{"compound": "one bromine atom on free-standing monolayer hexagonal BN with a four-atom pore made by removing one N and its three neighbours", "method": "rev-vdW-DF2 on r2SCAN+rVV10 geometries", "remark": "r2SCAN+rVV10 missed the one such barrier measured; bonds of the sheet break open; the top is no saddle, but the path's highest minimum; only between two bound sites, not for getting free; leaving the opening costs more; partly strain, at r2SCAN+rVV10's lattice constant", "through-sheet barrier measured from the most strongly bound site [eV]": 1.04}
{"compound": "Rh(C2H4)2(acac) adsorbed on Rh(111) precovered with 5.7 NH per nm²", "system": "1.57 nm² cell, acac: acetylacetonate", "method": "rev-vdW-DF2", "remark": "this method missed its lab check on clean surfaces; it may split as it lands; it binds differently on the clean surface", "ΔE_ads relative to the clean surface (positive = weaker adsorption) [eV]": 1.30}
{"compound": "bare rutile SnO2(110)", "system": "Cl atom (bonded to Sn of the surface) of reacted SiMe3Cl (split into C3H9Si (on O) and Cl (on Sn)), coverage 0.78 per nm²", "method": "r2SCAN+rVV10", "remark": "other products may be lower", "adsorbate–surface Cl–Sn bond length [Å]": 2.37, "vertical position with respect to the top non-H surface atom prior to adsorption [Å]": 1.0}
{"compound": "LiTaO3", "space_group": "R3c", "system": "cleavage on the (10-11) plane, LiNbO3-type structure, a corrugated cut whose sides interlock by 0.60 Å, with O outermost on both sides", "method": "DFT (r2SCAN)", "remark": "this cut was chosen for its relaxed work, and a flat one may break fewer bonds", "tensile stress across the cleavage plane when rigidly opened by 0.15 Å [GPa]": 16.7, "tensile stress across the cleavage plane when rigidly opened by 0.3 Å [GPa]": 27.2, "tensile stress across the cleavage plane when rigidly opened by 0.45 Å [GPa]": 32.9, "tensile stress across the cleavage plane when rigidly opened by 0.6 Å [GPa]": 35.4, "tensile stress across the cleavage plane when rigidly opened by 0.66 Å [GPa]": 35.4, "tensile stress across the cleavage plane when rigidly opened by 0.8 Å [GPa]": 34.7}
{"compound": "3C-silicon carbide", "system": "Pt at the Si position, 3C polytype, charge -1, spin 3/2, about Td symmetry, nucleus: C with 4 Si at 1.89 Å, 5.66 Å from the atom with the most spin, mean of 12 alike", "method": "hybrid DFT (HSE06)", "isotropic ¹³C hyperfine coupling constant [MHz]": 0.40, "¹³C anisotropic hyperfine parameter b (A∥ = a + 2b) [MHz]": 0.12, "spin density integrated over the atom's Voronoi cell [electrons]": 0.001}
{"compound": "the gas-phase ligand exchange TaHF4 + AlH3 → TaH2F3 + AlH2F", "method": "PBE0-D3(BJ)//ωB97X-D3(BJ)", "remark": "not checked against measurements", "ΔH_rxn at 298 K [kJ/mol]": -0.5}
{"compound": "single I impurity on a subsurface Ni site 1.7 Å deep in ferromagnetic Ni(100)", "method": "r2SCAN+rVV10 on rescaled rev-vdW-DF2 geometries", "remark": "the same calculation in rev-vdW-DF2 missed its lab check on pure metals; a host atom moved far off its site; metastable, as the impurity lies over 1 eV lower away from the site", "E_sub (I from HI(g) − ½ H2(g), Ni to FM bulk Ni) [eV]": 2.58, "solute segregation energy (zero at the corresponding site 5.2 Å deep, negative where this site is more stable) [eV]": -0.04}
{"compound": "antiparallel bilayer of Sb2Te3 midway between AbCaB CbAcB and AbCaB AcBaC stacking", "system": "site letters run upward through the stack, cations lowercase and anions uppercase", "method": "rev-vdW-DF2", "remark": "not checked against measurements; sensitive to the choice of valence shells", "energy relative to AbCaB CbAcB stacking [meV per unit cell]": 35.78, "interlayer spacing d (between the facing atomic planes) [Å]": 3.064}